## NiAs-type AlAs (P63/mmc), Mg substituting for Al, 1 in 18
GGA-PBEsol results
density of states within about 0.4 eV of the Fermi level: 0.279 states/eV per atom

## Fe3Ni4Al (I4/mmm, #139)
HISS results
density of states within about 0.4 eV of the Fermi level: 0.325 states/eV per atom
spin polarisation near the Fermi level: -33.45 %
largest spin moment on one atom: 3.272 μB

## Au8In3 (C2/m, #12), neutral H at an interstitial site, cell size N_atoms = 33
TM results
density of states within about 0.4 eV of the Fermi level: 0.283 states/eV per atom

## Pd6AgSb (P4/mmm, #123)
HSE results
density of states within about 0.4 eV of the Fermi level: 0.501 states/eV per atom

## Ir4Si5 (P21/m, #11), Sb on the Ir site (next to 3 Ir and 7 Si), substituted fraction x = 1/16
GGA-PBEsol results
density of states within about 0.4 eV of the Fermi level: 0.205 states/eV per atom

## Sr2IrCoSi2 (P-4m2, #115), neutral Ir on the Si site, cell size N_atoms = 24
r2SCAN+rVV10 results
density of states within about 0.4 eV of the Fermi level: 0.611 states/eV per atom

## kotulskite (PdTe), neutral Pd monovacancy, cell size N_atoms = 32
GGA-PBEsol results
density of states within about 0.4 eV of the Fermi level: 0.514 states/eV per atom

## Ca6AgGa5 (Cmmm)
EV93 results
density of states within about 0.4 eV of the Fermi level: 0.483 states/eV per atom

## Ca2Pd3Sb (P63/mmc, #194)
TASK results
density of states within about 0.4 eV of the Fermi level: 0.463 states/eV per atom

## GaAlBi2 (R3m, #160), neutral H at an interstitial site, cell size N_atoms = 28
HSE12s results
density of states within about 0.4 eV of the Fermi level: 0.107 states/eV per atom

## BaPtZn (P63/mmc, #194)
HSE results
remark: doubtful
density of states within about 0.4 eV of the Fermi level: 0.321 states/eV per atom

## B2 WMo (Pm-3m, #221), neutral Mo monovacancy, cell size N_atoms = 32
PBEsol+SOC results
density of states within about 0.4 eV of the Fermi level: 0.504 states/eV per atom